First-principles data

[r²SCAN with HSE06 band edges] SrTiO3 (Imma), Ti on Sr's site (remark: further charges may be stable; By its imaginary polar vibration the perfect crystal would distort at 0 K, and these numbers are for the undistorted form): emission bandwidth at room temperature for hole capture by a center of charge +1 = 0.58 eV
[r²SCAN with HSE06 band edges] BaHI3O9 (P21/c), O vacancy, site 4e at 0.23 0.63 0.49 (remark: further charges may be stable): emission FWHM at room temperature for electron capture in charge state +1 = 0.58 eV
[r²SCAN with HSE06 band edges] scheelite-type ZrSiO4, missing Zr atom (v_Zr) (remark: further charges may be stable): emission FWHM at room temperature for electron capture in charge state -3 = 0.80 eV
[r²SCAN with HSE06 band edges] LiNbO3-type MgTiO3 (R3c), interstitial Mg (remark: further charges may be stable): emission bandwidth at room temperature for hole capture by a center of charge +1 = 0.66 eV
[r²SCAN with HSE06 band edges] ferroelectric BaAl2O4, substitutional Ti impurity at the Al site (Ti_Al), 6c site (0.15, 0.33, 0.7): emission bandwidth at room temperature for hole capture by a center of charge 0 = 0.85 eV
[r²SCAN+rVV10 with HSE06 band edges] 3R-WS2, missing S atom (v_S), crystallographic site 3a located at 0, 0, 0.42: emission bandwidth at room temperature for hole capture by a center of charge -1 = 0.17 eV
[r²SCAN with HSE06 band edges] TiO2(B) (C2/m), interstitial H atom (H_i) (remark: further charges may be stable): emission bandwidth at room temperature for hole capture by a center of charge 0 = 0.56 eV
[r²SCAN with HSE06 band edges] cation-ordered rock-salt Li3NbO4, substitutional Ti impurity at the Nb site (Ti_Nb) (remark: further charges may be stable): emission FWHM at room temperature for electron capture in charge state 0 = 0.68 eV
[r²SCAN with HSE06 band edges] LaAsO4 (I4_1/a), substitutional Cl impurity at the O site (Cl_O): emission bandwidth at room temperature for hole capture by a center of charge -1 = 0.74 eV
[r²SCAN+rVV10 with HSE06 band edges] BaAgScSe3 (P2_1/m), substitutional Zr impurity at the Sc site (Zr_Sc): emission bandwidth at room temperature for hole capture by a center of charge 0 = 0.28 eV
[r²SCAN with HSE06 band edges] α-NaFeO2-type SrHfN2 (R-3m), substitutional Eu impurity at the Sr site (Eu_Sr): emission bandwidth at room temperature for hole capture by a center of charge 0 = 0.32 eV
[r²SCAN with HSE06 band edges] Y3ONS2 (C2/m), antisite O on the S sublattice (O_S), atomic position 4i: 0.22, 0, 0.15: emission FWHM at room temperature for electron capture in charge state +1 = 0.47 eV
[r²SCAN with HSE06 band edges] SiC (P3m1), missing Si atom (v_Si), 1b position, fractional coordinates 1/3, 2/3, 0.2: emission bandwidth at room temperature for hole capture by a center of charge +1 = 0.40 eV
[DD-RSH-CAM] B-Ta2O5, substitutional Sc impurity at the Ta site (Sc_Ta) (remark: further charges may be stable): emission FWHM at room temperature for electron capture in charge state -1 = 0.83 eV
[r²SCAN with HSE06 band edges] ScTiSbO6 (P-31c), interstitial H atom (H_i) (remark: further charges may be stable): emission bandwidth at room temperature for hole capture by a center of charge 0 = 0.64 eV
[r²SCAN with HSE06 band edges] α-Si3N4, substitutional As impurity at the N site (As_N), 6c site (0.0, 0.69, 0.04) (remark: further charges may be stable): emission FWHM at room temperature for electron capture in charge state +1 = 0.61 eV